Computed values

We ran rVV10 on YInI6 [C2, no. 5] and found that its me* is 1.09 mₑ.
We ran rVV10 on Hg3InGa2Te3I3 [P31m, no. 157] and found that its me* is 0.13 mₑ.
When ordered Mg0.6Hg0.4Se0.1S0.1Te0.8 [Pm, no. 6] is calculated with DFT (r2SCAN), the me* is 0.09 mₑ.
When Ag3VSe4 [P-43m] is calculated with hybrid DFT (HSE06) (remark: doubtful), the me* is 4.08 mₑ.
When a freestanding sheet of ordered HfS0.5Se1.5 [P2_1/m, no. 11] (1L) is calculated with r²SCAN+D3(BJ) (remark: doubtful), the me* is 0.39 mₑ.
We ran DFT (r2SCAN) on Na2RaSnSe4 [I-42m, no. 121] and found that its me* is 0.28 mₑ.
When Li3Lu3SeS5 [Cm, no. 8] is calculated with DFT (PBEsol) (remark: doubtful), the me* is 0.40 mₑ.
When a sheet of SnAu2F8 [P-1] (1 layer) is calculated with HISS (remark: doubtful), the me* is 2.59 mₑ.
When Al5GaNP3As2 [Pm] is calculated with DFT (r2SCAN), the me* is 0.23 mₑ.
When YSnSbO6 [P-31m] is calculated with mBJ, the me* is 0.71 mₑ.
We ran DFT (r2SCAN) on Mn2ZrWO8 [Cmmm, no. 65] (remark: not the ground state; doubtful) and found that its me* is 1.51 mₑ.
We ran hybrid DFT (HSE06) on ordered SiSe0.25S0.75 [P1, no. 1] and found that its me* is 0.32 mₑ.
We ran vdW-DF-C09 on a sheet of InS and found that its me* is 0.24 mₑ.
We ran DFT (PBEsol) on LaBiIn2O6 [Pmn2_1, no. 31] and found that its me* is 1.00 mₑ.
We ran DFT (PBEsol) on Sn2OFBr [Cmme, no. 67] and found that its me* is 0.30 mₑ.
We ran DFT (LDA) on CaMgF4 [P4/mmm, no. 123] and found that its me* is 0.53 mₑ.
We ran rVV10 on a freestanding sheet of CrPS3Te [C2/m, no. 12] (1L) and found that its me* is 0.50 mₑ.
When Ba2SiS4 [Ama2, no. 40] is calculated with DFT (LDA), the me* is 0.92 mₑ.
We ran DFT (r2SCAN) on ordered Cd0.25Zn0.75Se0.25Te0.75 [Cm, no. 8] and found that its me* is 0.11 mₑ.
When a freestanding sheet of SnSe [P2_1/m, no. 11] (2 ML) is calculated with DFT (LDA) (remark: doubtful: the cells may differ in a second way, such as a distortion that only some of them made, so their differences needn't come from the stated change), the me* is 0.11 mₑ.
We ran optB88-vdW on NaSrAs [F-43m, no. 216] and found that its me* is 0.17 mₑ.
When ordered Nb2Co2GaSb0.5As0.5 [I-4, no. 82] is calculated with DFT (r2SCAN) (remark: doubtful), the me* is 0.46 mₑ.
We ran r²SCAN+rVV10 on MoOBrCl3 [P1, no. 1] and found that its me* is 1.56 mₑ.
When Sr2SbSnP [P21/m] is calculated with r²SCAN+SOC, the me* is 0.20 mₑ.
When Ga2Al2NP3 [R3m, no. 160] is calculated with HISS, the me* is 0.20 mₑ.
We ran HSEsol on ordered Ga0.2Al0.8As0.2Sb0.8 [Imm2, no. 44] and found that its me* is 0.12 mₑ.
We ran DFT (LDA) on a sheet of BiSb5SeTe8 [Cm] (2 layers) and found that its me* is 0.09 mₑ.
We ran MS1 on ordered GaAlSTe0.5Se1.5 [P1, no. 1] and found that its me* is 0.32 mₑ.
When a freestanding sheet of ordered Sn0.5Ge0.5Sb2Te4 [C2/m, no. 12] (2 ML) is calculated with DFT (r2SCAN), the me* is 0.09 mₑ.
When ordered Hf0.5Ti0.5PtSe4 [C2, no. 5] is calculated with DFT (PBEsol) (remark: doubtful: the gap is so narrow that the bands may be inverted), the me* is 0.40 mₑ.
When ZrS2Br2 [P-1, no. 2] is calculated with HSE06+D3(BJ) (remark: doubtful), the me* is 2.47 mₑ.
We ran DFT (PBEsol) on InAl2P2Sb [I-4m2, no. 119] and found that its me* is 0.19 mₑ.